Calculated properties

According to PBE, TiVGe₂Si₂ (space group #3) (superlattice with a 2 + 2 repeat) has an avg. distance from Ti to its 10 NNs of 2.707 Å and an avg. distance from V to its 10 NNs of 2.689 Å.